Calculated properties

With r2SCAN+rVV10, we obtain for the reaction HBr(g) → HBr(surface, split or whole) on HBr-adsorbed bixbyite In2O3(111) (10.1 HBr/nm², initially bare) (lateral cell area of 1.78 nm²) (remark: not checked against measurements; a rebuilt layer, which a real surface needn't reach) a cumulative average reaction energy up to this coverage, starting from zero of -1.52 eV and an interval-averaged reaction energy (coverage from 6.8/nm² to the current coverage) of -0.85 eV.

With rev-vdW-DF2//r2SCAN+rVV10, we obtain for the reaction 1/2 Br2(g) → Br(surface) on Br-covered Pt(111) at a coverage of 5.0 Br atoms/nm², starting from the clean surface (lateral cell area of 0.80 nm²) (remark: r2SCAN+rVV10 missed its lab check; r2SCAN+rVV10's magnetism here may be an artefact) a cumulative average reaction energy up to this coverage, starting from zero of -1.41 eV and an interval-averaged reaction energy (coverage from 3.7/nm² to the current coverage) of -1.28 eV.

Calculations on the reaction OH(surface) + HF(g) → F(surface) + H2O(g) on hydroxylated m-HfO2 (001) surface, bridging OH density 7.6 nm⁻², following replacement of 1.9 OH nm⁻² by F (lateral cell area of 1.05 nm²) with r2SCAN+rVV10 (remark: not checked against measurements) yield a cumulative average reaction energy up to this coverage, starting from zero of -0.46 eV and an interval-averaged reaction energy (coverage from 0.9/nm² to the current coverage) of -0.46 eV.

With r2SCAN+rVV10, we obtain for the reaction Br(g) → Br(surface) on Br-covered Cu(111) at a coverage of 9.1 Br atoms/nm², starting from the clean surface (lateral cell area of 0.66 nm²) (remark: this method missed its lab check; a rebuilt layer, which a real surface needn't reach) a cumulative average reaction energy up to this coverage, starting from zero of -2.76 eV.

With RPBE//r2SCAN+rVV10, we obtain for the reaction F(g) → F(surface) on initially bare Al(110), after adsorbing 26.7 F per nm² (0.90 nm² cell) (remark: r2SCAN+rVV10 missed its lab check; a rebuilt layer, which a real surface needn't reach) a cumulative average reaction energy up to this coverage, starting from zero of -5.29 eV.

With HSE06//r2SCAN+rVV10, we obtain for the reaction O(surface) + 2 HCl(g) → 2 Cl(surface) + H2O(g) on initially bare amorphous InGaZnO4 surface after substitution of 2 Cl for each of 7.7 O atoms per nm² (lateral cell area of 1.16 nm²) (remark: not checked against measurements; a rebuilt layer, which a real surface needn't reach; one patch of a glass that a learned potential made) a cumulative average reaction energy up to this coverage, starting from zero of -1.70 eV and an interval-averaged reaction energy (coverage from 6.0/nm² to the current coverage) of -1.13 eV.

Calculations on the reaction HF(g) → HF(surface, split or whole) on initially bare a-Al2O3 with 14.4 HF adsorbed per nm² (lateral cell area of 1.11 nm²) with r2SCAN+rVV10 (remark: not checked against measurements; a rebuilt layer, which a real surface needn't reach; one patch of a glass that a learned potential made; the slab may be too thin) yield a cumulative average reaction energy up to this coverage, starting from zero of -1.51 eV and an interval-averaged reaction energy (coverage from 9.9/nm² to the current coverage) of -1.25 eV.

Calculations on the reaction O(surface) + 2 HF(g) → 2 F(surface) + H2O(g) on α-cristobalite SiO2(101) (initially 4.9 F/nm²) after 2.5 (O → 2 F) exchanges per nm² (lateral cell area of 1.63 nm²) with rev-vdW-DF2//r2SCAN+rVV10 (remark: not checked against measurements) yield a cumulative average reaction energy up to this coverage, starting from zero of -0.78 eV and an interval-averaged reaction energy (coverage from 1.8/nm² to the current coverage) of -1.20 eV.

Calculations on the reaction HCl(g) → HCl(surface, split or whole) on hydroxylated anatase TiO2(001), with 4.7 terminal OH per nm², after adsorbing 4.7 HCl per nm² (1.28 nm² cell) with r2SCAN+rVV10 (remark: not checked against measurements) yield a cumulative average reaction energy up to this coverage, starting from zero of -1.09 eV and an interval-averaged reaction energy (coverage from 3.1/nm² to the current coverage) of -1.01 eV.

With r2SCAN+rVV10, we obtain for the reaction NH2(surface) + HCl(g) → Cl(surface) + NH3(g) on β-Si3N4(0001) with 6.0 NH2 per nm² and 6.0 NH per nm², after exchanging 6.0 NH2 per nm² for Cl (lateral cell area of 1.50 nm²) (remark: not checked against measurements) a cumulative average reaction energy up to this coverage, starting from zero of -0.36 eV and an interval-averaged reaction energy (coverage from 4.0/nm² to the current coverage) of -0.24 eV.

Calculations on the reaction HBr(g) → Br(surface) + 1/2 H2(g) on RuAl(110) surface carrying 12.0 adsorbed bromine atoms per nm², with no adsorbates beforehand (lateral cell area of 1.00 nm²) with RPBE//r2SCAN+rVV10 (remark: r2SCAN+rVV10 missed its lab check; a rebuilt layer, which a real surface needn't reach; r2SCAN+rVV10's magnetism here may be an artefact) yield a cumulative average reaction energy up to this coverage, starting from zero of -0.64 eV.

With RPBE//r2SCAN+rVV10, we obtain for the reaction H(surface) + 1/2 F2(g) → F(surface) + 1/2 H2(g) on H-terminated Si(110) (one H per top Si atom) with 4.8 H per nm² replaced by F (lateral cell area of 1.25 nm²) (remark: r2SCAN+rVV10 missed its lab check on metals) a cumulative average reaction energy up to this coverage, starting from zero of -3.52 eV.

Calculations on the reaction HCl(g) → HCl(surface, split or whole) on slab of GaN(0001) passivated with OH on ¾ of its uppermost Ga atoms and H2O on the remaining ¼, at an added HCl coverage of 5.7 per nm² (lateral cell area of 1.05 nm²) with r2SCAN+rVV10 (remark: not checked against measurements; a rebuilt layer, which a real surface needn't reach; the polar slab has an unscreened field; the starting surface has a lower form) yield a cumulative average reaction energy up to this coverage, starting from zero of -1.42 eV and an interval-averaged reaction energy (coverage from 3.8/nm² to the current coverage) of -1.96 eV.

Calculations on the reaction HF(g) → HF(surface, split or whole) on AlN(10-10), with one OH on each top Al and one H on each top N, after adsorbing 4.3 HF per nm² (lateral cell area of 0.93 nm²) with r2SCAN+rVV10 (remark: not checked against measurements; a rebuilt layer, which a real surface needn't reach; the starting surface has a lower form) yield a cumulative average reaction energy up to this coverage, starting from zero of -2.35 eV and an interval-averaged reaction energy (coverage from 2.2/nm² to the current coverage) of -2.54 eV.

Calculations on the reaction H(surface) + 1/2 F2(g) → F(surface) + 1/2 H2(g) on Si0.5Ge0.5(100)-(2×1), one H per dimer atom, with 4.9 H per nm² then replaced by F (lateral cell area of 1.23 nm²) with HSE06//r2SCAN+rVV10 (remark: r2SCAN+rVV10 missed its lab check on metals; a rebuilt layer, which a real surface needn't reach; one random arrangement of the alloy) yield a cumulative average reaction energy up to this coverage, starting from zero of -3.54 eV.

With rev-vdW-DF2//r2SCAN+rVV10, we obtain for the reaction 1/2 H2(g) → H(surface) on clean C(100)-(2×1) surface of diamond, with symmetric dimers, after uptake of 23.7 H atoms/nm² (lateral cell area of 1.01 nm²) (remark: r2SCAN+rVV10 missed its lab check on metals; a rebuilt layer, which a real surface needn't reach; r2SCAN+rVV10's magnetism here may be an artefact) a cumulative average reaction energy up to this coverage, starting from zero of -1.24 eV and an interval-averaged reaction energy (coverage from 19.8/nm² to the current coverage) of -0.14 eV.